Calculated properties

According to DFT-HSE06, the complex formed by Mg incorporated on the Al sublattice and Si incorporated on the Al sublattice in alpha-Al₂O₃ in R3̄c, rhombohedral (charge +1, spin 1/2, about C1 symmetry, nucleus: Al with 6 O at 1.83 to 2.05 Å, 2.05 Å from the atom with the most spin) (remark: the isotropic part lacks core polarization) has an isotropic ²⁷Al hyperfine coupling a of -9.24 MHz and an axial ²⁷Al hyperfine coupling b (A∥ = a + 2b) of 0.85 MHz.
According to PBEsol on HSE06 geometries, Ca incorporated on the Al sublattice in AlN (aluminum nitride) (charge 0, spin 1/2, about Cs symmetry, nucleus: Al with 4 N at 1.88 to 1.90 Å, 3.27 Å from the atom with the most spin) (remark: the isotropic part lacks core polarization) has an isotropic ²⁷Al hyperfine coupling a of -0.58 MHz and an axial ²⁷Al hyperfine coupling b (A∥ = a + 2b) of 0.51 MHz.
At the r²SCAN on HSE06 geometries level, the complex formed by Al incorporated on the Hf sublattice and Ti incorporated on the Hf sublattice in ordered Hf₀.₅Zr₀.₅O₂ in Pc, monoclinic (polar orthorhombic phase, Hf and Zr in alternate (001) planes, charge -2, spin 1/2, about C1 symmetry, nucleus: Al with 6 O at 1.89 to 2.10 Å, part of the defect, 3.61 Å from the atom with the most spin) (remark: the isotropic part lacks core polarization) shows an isotropic ²⁷Al hyperfine coupling a of 0.60 MHz and an axial ²⁷Al hyperfine coupling b (A∥ = a + 2b) of 0.46 MHz.
At the DFT-HSE06 level, the complex formed by Al incorporated on the Si sublattice and F incorporated on the O sublattice in zircon-type HfSiO₄ (charge -1, spin 1/2, about Cs symmetry, nucleus: Al with 3 O at 1.70 Å and 1 F at 1.74 Å, part of the defect, 3.84 Å from the atom with the most spin) (remark: this charge is never the stable one; the isotropic part lacks core polarization) shows an isotropic ²⁷Al hyperfine coupling a of 0.01 MHz and an axial ²⁷Al hyperfine coupling b (A∥ = a + 2b) of 0.25 MHz.